When Sr3CaHf2Sn2O12 in P-4 is calculated with DFT-PBEsol (remark: doubtful: the cell and its end members may not have kept one structure), the mixing energy relative to Sr2HfSnO6 and Ca2HfSnO6 in the I4/m structure is 3.182 meV per atom.